A neutral S vacancy (VS) in ordered RbLiSe0.5S0.5 (P21/m) (24-atom cell, from the pure elements) was studied in PBEsol, where its E_form equals 4.55 eV.

A neutral Si vacancy (VSi) in stishovite (SiO2) (24-atom cell, O-rich) was studied in r2SCAN (remark: doubtful: it includes the strain energy of another functional's geometry), where its E_form equals 6.13 eV.